* hexagonal Ti (P6<sub>3</sub>/mmc), carbon diffusing interstitially: r2SCAN (remark: this method missed its lab check on diffusivities) migration barrier for 3D diffusion without ZPE correction 2.13 eV, 3D migration energy barrier E<sub>m</sub> with zero-point correction 2.09 eV
* Ta (Im-3m), C migration by the interstitial mechanism: PBEsol on rescaled r2SCAN geometries (remark: the same calculation in r2SCAN missed its lab check on diffusivities) migration barrier for 3D diffusion without ZPE correction 1.56 eV, activation energy for three-dimensional migration including r2SCAN zero-point energy 1.52 eV
* TaN (P-62m), O migration by the interstitial mechanism, on the way O takes a site of N and pushes that atom out: r2SCAN (remark: not checked against measurements; a lower path may have been missed) migration barrier for 3D diffusion without ZPE correction 4.99 eV, 3D migration energy barrier E<sub>m</sub> with zero-point correction 4.95 eV
* tetragonal Si2 W1 (I4/mmm), boron diffusing interstitially: RPBE on rescaled r2SCAN geometries (remark: not checked against measurements) migration barrier for 3D diffusion without ZPE correction 2.05 eV, activation energy for three-dimensional migration including r2SCAN zero-point energy 2.03 eV
* cubic Al1 Sc1 (Pm-3m), chlorine diffusing interstitially: PBEsol on rescaled r2SCAN geometries (remark: not checked against measurements) migration barrier for 3D diffusion without ZPE correction 1.34 eV, activation energy for three-dimensional migration including r2SCAN zero-point energy 1.32 eV
* cubic Co1 Si1 (P2<sub>1</sub>3), fluorine diffusing interstitially: RPBE on rescaled r2SCAN geometries (remark: not checked against measurements) migration barrier for 3D diffusion without ZPE correction 0.51 eV, activation energy for three-dimensional migration including r2SCAN zero-point energy 0.49 eV
* cubic Rh (Fm-3m), carbon diffusing interstitially: r2SCAN+rVV10 on rescaled r2SCAN geometries (remark: the same calculation in r2SCAN missed its lab check on diffusivities) migration barrier for 3D diffusion without ZPE correction 1.68 eV, activation energy for three-dimensional migration including r2SCAN zero-point energy 1.67 eV
* cubic Al2 Au1 (Fm-3m), fluorine diffusing interstitially: r2SCAN+rVV10 on rescaled r2SCAN geometries (remark: not checked against measurements; the barrier differs much at the rougher settings that chose the path; in at least one functional the barrier is too small to resolve) migration barrier for 3D diffusion without ZPE correction 0.15 eV, activation energy for three-dimensional migration including r2SCAN zero-point energy 0.13 eV
* RuSi (Pm-3m), Cl migration by the interstitial mechanism: PBEsol on rescaled r2SCAN geometries (remark: not checked against measurements; the small cell strains the interstitial, raising its energy; the small cell strains the saddle, raising its energy) migration barrier for 3D diffusion without ZPE correction 0.56 eV, activation energy for three-dimensional migration including r2SCAN zero-point energy 0.56 eV
* Pt (Fm-3m), F migration by the interstitial mechanism: r2SCAN+rVV10 on rescaled r2SCAN geometries (remark: not checked against measurements; run without spin, though r2SCAN would give the crystal moments) migration barrier for 3D diffusion without ZPE correction 0.71 eV, activation energy for three-dimensional migration including r2SCAN zero-point energy 0.70 eV
* cubic Al2 Pt1 (Fm-3m), chlorine diffusing interstitially: RPBE on rescaled r2SCAN geometries (remark: not checked against measurements; a lower, broken-up form of the interstitial isn't counted; an unconverged hop may be higher; the barrier differs much at the rougher settings that chose the path) migration barrier for 3D diffusion without ZPE correction 0.27 eV, activation energy for three-dimensional migration including r2SCAN zero-point energy 0.27 eV
* tetragonal Al1 Ti1 (P4/mmm), phosphorus diffusing interstitially: RPBE on rescaled r2SCAN geometries (remark: not checked against measurements; run without spin, though r2SCAN would give the crystal moments) migration barrier for 3D diffusion without ZPE correction 1.59 eV, activation energy for three-dimensional migration including r2SCAN zero-point energy 1.56 eV
* cubic N1 W1 (Pm-3m), hydrogen diffusing interstitially: r2SCAN (remark: not checked against measurements) migration barrier for 3D diffusion without ZPE correction 1.84 eV, 3D migration energy barrier E<sub>m</sub> with zero-point correction 1.79 eV
* cubic Al1 Mo3 (Pm-3n), chlorine diffusing interstitially: r2SCAN (remark: not checked against measurements) migration barrier for 3D diffusion without ZPE correction 0.30 eV, 3D migration energy barrier E<sub>m</sub> with zero-point correction 0.28 eV
* hexagonal B2 Zr1 (P6/mmm), hydrogen diffusing interstitially: PBEsol on rescaled r2SCAN geometries (remark: not checked against measurements) migration barrier for 3D diffusion without ZPE correction 1.17 eV, activation energy for three-dimensional migration including r2SCAN zero-point energy 1.12 eV
* cubic Al1 Ir1 (Pm-3m), nitrogen diffusing interstitially: RPBE on rescaled r2SCAN geometries (remark: not checked against measurements; the real crystal is probably full of vacancies, unlike this ideal one) migration barrier for 3D diffusion without ZPE correction 0.49 eV, activation energy for three-dimensional migration including r2SCAN zero-point energy 0.46 eV
* Ir (Fm-3m), Cl migration by the interstitial mechanism: RPBE on rescaled r2SCAN geometries (remark: not checked against measurements; the small cell strains the interstitial, raising its energy; the small cell strains the saddle, raising its energy) migration barrier for 3D diffusion without ZPE correction 1.90 eV, activation energy for three-dimensional migration including r2SCAN zero-point energy 1.87 eV
* cubic N1 Ti1 (Fm-3m), boron diffusing interstitially: RPBE on rescaled r2SCAN geometries (remark: not checked against measurements) migration barrier for 3D diffusion without ZPE correction 1.06 eV, activation energy for three-dimensional migration including r2SCAN zero-point energy 1.05 eV
* cubic W (Im-3m), phosphorus diffusing interstitially: PBEsol on rescaled r2SCAN geometries (remark: not checked against measurements; the barrier differs much at the rougher settings that chose the path) migration barrier for 3D diffusion without ZPE correction 0.35 eV, activation energy for three-dimensional migration including r2SCAN zero-point energy 0.32 eV
* cubic C1 Hf1 (Fm-3m), hydrogen diffusing interstitially: r2SCAN+rVV10 on rescaled r2SCAN geometries (remark: not checked against measurements) migration barrier for 3D diffusion without ZPE correction 0.69 eV, activation energy for three-dimensional migration including r2SCAN zero-point energy 0.53 eV
* hexagonal Zr (P6<sub>3</sub>/mmc), oxygen diffusing interstitially: r2SCAN+rVV10 on rescaled r2SCAN geometries (remark: the same calculation in r2SCAN missed its lab check on diffusivities) migration barrier for 3D diffusion without ZPE correction 2.09 eV, activation energy for three-dimensional migration including r2SCAN zero-point energy 2.08 eV
* cubic Al1 Os1 (Pm-3m), nitrogen diffusing interstitially: r2SCAN (remark: not checked against measurements) migration barrier for 3D diffusion without ZPE correction 1.91 eV, 3D migration energy barrier E<sub>m</sub> with zero-point correction 1.89 eV
* cubic N1 Zr1 (Fm-3m), carbon diffusing interstitially, in its equilibrium configuration C kicks out a host N atom and occupies its site: RPBE on rescaled r2SCAN geometries (remark: not checked against measurements) migration barrier for 3D diffusion without ZPE correction 2.07 eV, activation energy for three-dimensional migration including r2SCAN zero-point energy 2.05 eV
* Ni2Al3 (P-3m1), C migration by the interstitial mechanism: r2SCAN (remark: not checked against measurements) migration barrier for 3D diffusion without ZPE correction 0.91 eV, 3D migration energy barrier E<sub>m</sub> with zero-point correction 0.88 eV
* cubic Al1 Ru1 (Pm-3m), nitrogen diffusing interstitially: r2SCAN+rVV10 on rescaled r2SCAN geometries (remark: not checked against measurements) migration barrier for 3D diffusion without ZPE correction 2.07 eV, activation energy for three-dimensional migration including r2SCAN zero-point energy 2.04 eV
* Al3Sc (Pm-3m), He migration by the interstitial mechanism: RPBE on rescaled r2SCAN geometries (remark: not checked against measurements) migration barrier for 3D diffusion without ZPE correction 0.98 eV, activation energy for three-dimensional migration including r2SCAN zero-point energy 0.97 eV
* Ni2Si (Pnma), H migration by the interstitial mechanism: PBEsol on rescaled r2SCAN geometries (remark: not checked against measurements; reaching this path from the most stable site may cost more) migration barrier for 3D diffusion without ZPE correction 0.53 eV, activation energy for three-dimensional migration including r2SCAN zero-point energy 0.57 eV
* hexagonal Ru (P6<sub>3</sub>/mmc), oxygen diffusing interstitially: PBEsol on rescaled r2SCAN geometries (remark: the same calculation in r2SCAN missed its lab check on diffusivities; reaching this path from the most stable site may cost more) migration barrier for 3D diffusion without ZPE correction 1.40 eV, activation energy for three-dimensional migration including r2SCAN zero-point energy 1.36 eV
* IrSi (Pnma), N migration by the interstitial mechanism: r2SCAN (remark: not checked against measurements; reaching this path from the most stable site may cost more) migration barrier for 3D diffusion without ZPE correction 1.59 eV, 3D migration energy barrier E<sub>m</sub> with zero-point correction 1.54 eV
* cubic Al1 Rh1 (Pm-3m), boron diffusing interstitially: r2SCAN+rVV10 on rescaled r2SCAN geometries (remark: not checked against measurements) migration barrier for 3D diffusion without ZPE correction 0.72 eV, activation energy for three-dimensional migration including r2SCAN zero-point energy 0.68 eV
* cubic Hf1 N1 (Fm-3m), fluorine diffusing interstitially: RPBE on rescaled r2SCAN geometries (remark: not checked against measurements) migration barrier for 3D diffusion without ZPE correction 1.61 eV, activation energy for three-dimensional migration including r2SCAN zero-point energy 1.58 eV
* orthorhombic Si2 Ti1 (Fddd), bromine diffusing interstitially, in its equilibrium configuration Br kicks out a host Si atom and occupies its site: r2SCAN+rVV10 on rescaled r2SCAN geometries (remark: not checked against measurements; the small cell strains the saddle, raising its energy) migration barrier for 3D diffusion without ZPE correction 2.40 eV, activation energy for three-dimensional migration including r2SCAN zero-point energy 2.39 eV